compound; symmetry; system; functional; remark; result; expt.
FeRuBi₂O₆; C2/m; at 1.5 GPa; PBEsol; -; mean atomic volume 12 A^3/atom; -
ordered Sc₀.₈In₀.₂N; I4/mmm; -; PBE; -; "C33 327.2 GPa; C44 143.2 GPa"; -
AgNa₄F₃Br₂; Immm; -1% uniaxial strain along [010]; r²SCAN; -; calculated minimum direct band gap 2.182 eV; -
Ge₂Ga₂O₅; P3̄m1; -; rev-vdW-DF2; -; effective mass of electrons 0.97 m₀; -
ZrSiO₄; R3̄m; at 8 GPa; PBE; -; "lattice constant a 5.354 Å; c-axis lattice parameter 30.74 Å; ρ_calc 2.393 g/cc; mean NN distance 1.722 Å; avg. NN distance at the Zr site (4 neighbors) 1.901 Å"; ZrSiO4 (phase not stated) at ambient pressure: density = 4.68 g/cm³
SnTeO4; Cmmm; at 10 GPa; PBE0@PBE; -; calculated minimum direct band gap 3.635 eV; -
SnSiO4; Imm2; at 7.5 GPa; PBE; doubtful; hole effective mass (harmonic mean over directions) 3.561 m₀; -
ordered Si₀.₆₂₅Ge₀.₃₇₅; P4̄3m; -1.5% uniaxial strain along [110]; Tersoff (force field); -; lowest zone-center optical phonon frequency (negative if imaginary) 176.1 1/cm; -
Zr₂PbBaO₆; Pmm2; +3% biaxial strain in the (001) plane, other dimensions held; vdW-DF; -; "energy relative to the unstrained structure 24.56 meV/atom; mean in-plane stress (negative in compression) 7.745 GPa"; -
TiCl₄; P2/c; -2.4% biaxial strain in the (001) plane; PBE+D3(BJ); -; largest Cl–ligand distance in the first coordination shell 2.559 Å; -
SnO; -; 2D sheet, -1% biaxial strain in its plane; PBE; -; electron affinity χ 2.8 eV; -
VSi₂C₃; P3m1; on the lattice of MoSi2C3; PBE; doubtful: the average over energy may be far from the value at the Fermi level itself, and can even change the other way; mean density of states in a window of roughly ±0.4 eV centred on EF 0.300 states/eV per atom; -
ordered Tl₂CTe₀.₅Se₀.₂₅S₀.₂₅; R3m; -; HSE06; -; calculated E_gap 0.0 eV; -
3R-WS2; R3m; -; PBE0@PBE; -; calculated E_gap 2.0 eV; optical gap = 2.07 eV (3R)
ordered Ga₀.₅Al₀.₅Sb; Pm; -0.8% uniaxial strain along [010]; PBEsol; -; "largest Ga–ligand distance in the first coordination shell 2.657 Å; average strain perpendicular to the loading direction 0.201 %"; -
ordered GaP₀.₂₅As₀.₅Sb₀.₂₅; Amm2; -; GFN1-xTB (tight binding); -; θD from the mean sound velocity 277.2 K; -
CuSb4; Ccce; -; PBEsol; doubtful; mean density of states in a window of roughly ±0.2 eV centred on EF 0.434 states/eV per atom; -
Mn₄Ni₃MgO₁₂; Im3̄; -; PBE+U; -; lattice constant a 7.283 Å; -
InCo₂CuO₄; C2/m; -1% biaxial strain in the (001) plane; PBEsol; -; calculated E_gap 0.0 eV; -
TlKI₂; P3̄m1; -; LDA; -; lowest zone-center optical phonon frequency (negative if imaginary) 47.31 1/cm; -
InBGe; P6₃/mmc; -; PET-OMat-S (machine-learned potential); -; mean atomic volume 19 A^3/atom; -
Sb2Al3As5; R3m; -; SevenNet-0 (machine-learned potential); -; "C44 0.93 GPa; Hill-averaged Poisson ratio 0.414"; -
GaB₃As₄; P3m1; -; PBE+rVV10L; -; DOS(EF) 0.115 states/eV per atom; -
L12 GaFe₃; Pm3̄m; -; r²SCAN; -; "mean density of states in a window of roughly ±0.2 eV centred on EF 0.400 states/eV per atom; average vF 3.587 10⁵ m/s; spin polarisation in the vicinity of the Fermi level -42.80 %; G_VRH 60.79 GPa; Young's modulus (Voigt–Reuss–Hill average) 163.2 GPa; C11 196.2 GPa"; -
ordered Cd₀.₅Mg₀.₅Te₀.₈₇₅Se₀.₁₂₅; P3m1; -; RPBE; doubtful: it includes the strain energy of another functional's geometry; ΔEf -0.7 eV per atom; -
CuAl₂; P3̄m1; -1.2% biaxial strain in the (0001) plane; LDA; -; calculated E_gap 0.0 eV; unstrained CuAl2 (CuAl2 type, I4/mcm): band gap = 0 eV (a metal, no gap)
Nb₂NAsO; P2/m; -; WC; -; mean density of states in a window of roughly ±0.2 eV centred on EF 0.545 states/eV per atom; -
Li3Al; I4/mmm; -; rSCAN; doubtful: it includes the strain energy of another functional's geometry; ΔEf -0.1 eV per atom; -
ordered Sn₀.₇₅Si₀.₂₅O₂; Cmmm; -; AM05; -; calculated minimum direct band gap 1.051 eV; -
KNaMg2As2; P4mm; -; LDA; -; calculated E_gap 0.9 eV; -
rock-salt CsBr; Fm3̄m; -; PBEsol; doubtful; hole effective mass (harmonic mean over directions) 1.389 m₀; -
PtTe₂; P3̄m1; -; rev-vdW-DF2; -; "C13 37.97 GPa; C33 60.16 GPa; C44 33.67 GPa; Hill-averaged Poisson ratio 0.262"; -